First-principles data

CdHgTe2 (P3m1), (11-20) surface, 4.6 Å film / DFT-r2SCAN / average nearest-neighbor distance ⟨dNN⟩ 2.753 angstrom / separation of the film's two opposite outermost atomic planes 2.804 angstrom / minimum distance between any two atoms 2.746 angstrom
NaCl-type NaBr(110), film 6.4 angstroms in thickness / DFT-HSE06 / calculated band gap Eg 4.52 eV [experimental value: bulk NaBr (NaCl structure, Fm-3m): band gap 7.5 eV]
ZnS (No. 156), bismuth dopant on a sulfur site, sublattice concentration 1/18 / DFT-PBE / energy of substitution 3.69 eV
CsCl-type CsI (Pm-3m), (110) surface, 6.4 Å film / DFT-PBEsol / average nearest-neighbor distance ⟨dNN⟩ 3.824 angstrom / separation of the film's two opposite outermost atomic planes 3.185 angstrom / minimum distance between any two atoms 3.824 angstrom
AlTaO₄(001) (No. 12), film 12.3 angstroms in thickness / r2SCAN+D3(BJ)-ATM / surface formation energy 1.06 J/m2
fcc In(001), film 21.6 angstroms in thickness / DFT-PBE / surface formation energy 0.32 J/m2 [experimental value: In (I4/mmm): mean surface energy 0.63 J/m² (generally measured just below melting point)]
Si₃N₄, thin film exposing the (0001) face, around 7 angstroms thick, outermost nitrogen swapped out for phosphorus / HSE06@PBE / ionisation energy 6.72 eV
ZnCdIn2Al2O8 (Imm2) / MACE-MPA-0 (machine-learned potential) / bulk modulus 148 GPa
ordered Sc₀.₆Al₀.₄N(100) (No. 12), film 17.7 angstroms in thickness / DFT-PBE / E_vac − E_CBM 4.65 eV
KNaSe (No. 216) / DFT-r2SCAN / calculated band gap Eg 2.54 eV
ordered AlP₀.₈As₀.₂ (No. 44) / PET-OMAD-S (machine-learned potential) / ΔEf -0.54 eV per atom
rock-salt SrS (Fm-3m), (001) surface, 11.8 Å film / HSEsol / E_vac − E_CBM 1.93 eV